Q: What does RPBE give for Mo Σ7 (321)[$\bar{1}$11] symmetric tilt GB (bcc) containing Cl (Γ = 1/0.93 atoms/nm²) (remark: only its sign in r2SCAN was checked against measurements)?
A: The Rice-Wang change in the work of separation per solute atom (negative if embrittling) (solute left where the cleavage finds it) is -3.93 eV.

Q: What does RPBE give for Ag solute at the fcc Cu Σ5 (001) twist grain boundary (Γ = 1/0.64 atoms/nm²) (remark: only its sign in r2SCAN was checked against measurements)?
A: The Rice-Wang change in the work of separation per solute atom (negative if embrittling) (solute at its most stable site on either fracture surface) is -0.21 eV.

Task: estimate the RPBE result for ruthenium at the Σ5 (310)[001] symmetric tilt grain boundary in fcc rhodium (Γ = 1/0.91 atoms/nm²) (remark: only its sign in r2SCAN was checked against measurements).
Answer: Rice-Wang change in the work of separation per solute atom (negative if embrittling) (solute at its most stable site on either fracture surface) 0.00 eV

Q: What does r²SCAN give for H solute at the (11$\bar{2}$2)[1$\bar{1}$00] symmetrical tilt grain boundary in hcp Ru (Γ = 1/0.95 atoms/nm²) (remark: only its sign was checked against measurements; the host has moments that may be an artifact)?
A: The Rice-Wang change in the work of separation per solute atom (negative if embrittling) (solute at its most stable site on either fracture surface) is -0.91 eV and the change in the work of separation per area (solute at its most stable site on either fracture surface) is -0.15 J/m².

Task: estimate the PBEsol result for Cu at the Mo(001)/TiN(001) coincidence interface (areal solute density 1/0.79 nm⁻², commensurate 8:9 surface cells, θ = 45°, ε(TiN) = -0.7%, -0.7%) (remark: the same calculation in r2SCAN missed its lab check; an idealized interface, with no sites tried inside the TiN).
Answer: Rice-Wang change in the work of separation per solute atom (negative if embrittling) (solute on the Mo fracture surface) 0.66 eV

Task: estimate the RPBE result for Ta at the coincidence interface of Cu(111) with N-terminated WC-type TaN(0001) (one solute atom per 0.66 nm², matched at 4:3 surface cells, rotated by 30°, TaN strained by -0.6% and -0.6%) (remark: the same calculation in r2SCAN missed its lab check; an idealized interface, with no sites tried inside the TaN; the two sides sheared, so it depends on the coverage; the fracture surfaces are metastable).
Answer: Rice-Wang change in the work of separation per solute atom (negative if embrittling) (solute on the TaN fracture surface) 0.25 eV

Task: estimate the r²SCAN result for S at the metal/ceramic-type coincidence boundary joining Cu(111) to the Si-terminated (111) face of 3C-SiC (areal solute density 1/0.72 nm⁻², commensurate 13:9 surface cells, θ = 13.9°, ε(SiC) = -1.4%, -1.4%) (remark: this method missed its lab check; an idealized interface, with no sites tried inside the SiC; the conductor would break within itself first; includes a transfer of charge that parted faces wouldn't have).
Answer: Rice-Wang change in the work of separation per solute atom (negative if embrittling) (solute on the SiC fracture surface) -2.19 eV and change in the work of separation per area (solute on the SiC fracture surface) -0.49 J/m²

Q: What does r²SCAN give for F at the Σ5 (310)[001] symmetric tilt grain boundary in bcc W (one solute atom per 0.79 nm²) (remark: only its sign was checked against measurements)?
A: The Rice-Wang change in the work of separation per solute atom (negative if embrittling) (solute left where the cleavage finds it) is -4.06 eV and the change in the work of separation per area (solute left where the cleavage finds it) is -0.82 J/m².

Q: What does PBEsol give for interstitial H at the (211) TB in C11b-type WSi$_{2}$ (Γ = 1/0.85 atoms/nm²) (remark: not checked against measurements)?
A: The Rice-Wang change in the work of separation per solute atom (negative if embrittling) (solute at its most stable site on either fracture surface) is -1.09 eV.

Q: What does PBEsol give for As substituting for Si at the (114)[1-10] symmetric tilt grain boundary in C11b MoSi2 (one solute atom per 0.81 nm²) (remark: not checked against measurements; the fracture surfaces are metastable)?
A: The Rice-Wang change in the work of separation per solute atom (negative if embrittling) (solute at its most stable site on either fracture surface) is -1.09 eV.

Q: What does r²SCAN give for Sn substituted for Al at the (211) twin boundary of θ-phase CuAl$_{2}$ (Γ = 1/0.74 atoms/nm²) (remark: not checked against measurements)?
A: The Rice-Wang change in the work of separation per solute atom (negative if embrittling) (solute at its most stable site on either fracture surface) is -0.85 eV, the change in the work of separation per area (solute at its most stable site on either fracture surface) is -0.18 J/m² and the free-surface segregation energy from a substitutional site in bulk CuAl2 (negative if bound) (solute at its most stable site on either fracture surface) is -0.97 eV.